r2SCAN+rVV10 run on non-crystalline InGaZnO4, reaction Zn-O + H2S → Zn-SH + H-O of one molecule with one Zn-O bond, at a representative 2.01 Å Zn–O bond, attacked Zn coordinated by 4 O, leaving O by 2 Zn and 2 In at 107°, 118° and 127° to the bond (remark: a learned potential made the glass; other bonds change too; the molecule falls apart with no barrier) finished: zero-point correction to the reaction energy (from the free gas and the empty glass) = 0.18 eV
r2SCAN+rVV10 run on non-crystalline La2Si2O7, reaction Si-O + HBr → Si-Br + H-O of one molecule with one Si-O bond, for a representative 1.63 Å bond between the Si under attack (bound to 4 O) and the leaving-group O (bound to 1 Si and 2 La, at 103° and 134° to the bond) (remark: a learned potential made the glass; other bonds change too; the molecule splits at another bond first) finished: zero-point correction to the reaction energy (from the free gas and the empty glass) = 0.13 eV